Simulation summary

According to r2SCAN, PbSi3CGe3 (R3m, #160) (under 1.5 GPa) has a density of states within about 0.2 eV of the Fermi level of 0.130 states/eV per atom.
At the PBE level, MgAl2 (Fd-3m) shows a volume of 19.0 Å³ per atom.